Calculated properties

| compound | system | functional | remark | isotropic ⁵⁵Mn HFC a_iso [MHz] | A_aniso(⁵⁵Mn) (A∥ = A_iso + 2A_aniso) [MHz] |
|---|---|---|---|---|---|
| GaN | defect pair of a Mn atom occupying a Ga lattice site and an In atom occupying a Ga lattice site (MnGa–InGa), charge -1, spin 5/2, about Cs symmetry, nucleus: Mn with 4 N at 2.06 to 2.07 Å, part of the defect and with the most spin | PBEsol on HSE06 geometries | transition-metal guests' couplings missed their lab check; the orbital term is left out, and may be large | -85.0 | 0.40 |